DFT results

1. As1 In1 (#216), Mg on In's site at the intrinsic stacking fault on (111), q = -1: PBEsol on rescaled r2SCAN geometries (VASP) (remark: not checked against measurements; uncertain by about 0.005 eV from the potential step across the fault) dopant segregation energy at the site closest to the fault plane, taken from the side of the polar fault with the lower dopant energy, negative values meaning segregation is favored 0.005 eV, dopant segregation energy at the most favorable site near the fault, taken from the side of the polar fault with the lower dopant energy, negative values meaning segregation is favored -0.006 eV
2. Si (#227), interstitial He at the intrinsic stacking fault on (111), q = 0: HSE06 on r2SCAN geometries (VASP) (remark: not checked against measurements) segregation energy for the most stable site in the planar fault, with negative values meaning binding -0.323 eV